Simulation summary

Within PBEsol+SOC, the (010) surface of SrCuCo2F8 (Cmmm) (7.2 Å film) is found to have a net magnetic moment μ of 0.6 μB per atom.
Within r2SCAN, Br substituting for Te in Cd3SSeTe (Cc) (1 in 6) is found to have a substitution energy E$_{sub}$ of 0.3 eV.
Within SCAN+rVV10, TlHCl$_2$ (P2$_1$/m) is found to have an electron effective mass of 0.54 m_0.
Within PBEsol, a vanadium substitutional on tin in stannite-type copper cobalt tin selenide (1 of 4 replaced) (remark: doubtful: the moment doesn't fit the electron count, so bands are partly filled on this k-mesh) is found to have a total magnetic moment per cell of 1.143 μ_B and a largest single-site spin moment (m$_{max}$) of 1.817 μ_B.
La$_2$CoAuC (P4/mmm) was studied in PBEsol, where its average DOS within approximately ±0.4 eV of the Fermi level equals 0.622 states/eV per atom, its arithmetic mean of the Voigt and Reuss shear moduli equals 41.28 GPa, its VRH-averaged elastic modulus E equals 109.4 GPa, its elastic constant C$_{11}$ equals 181.5 GPa, its elastic constant C$_{12}$ equals 57.22 GPa and its elastic constant C$_{13}$ equals 46.60 GPa.
Within HISS, ordered PbS$_{0.25}$Se$_{0.75}$ (001) (P2$_1$/m) (slab thickness = 12.1 Å) is found to have an electron affinity of 3.2 eV.
W$_2$PtPd$_3$ (Pmm2) was studied in EAM (force field) (remark: without LO-TO splitting), where its maximum zone-center phonon frequency (no LO-TO splitting) equals 182 cm^-1.
RuIr2Co2 (P-3m1) was studied in SevenNet-l3i5 (machine-learned potential), where its mean atomic volume equals 13 Å³/atom.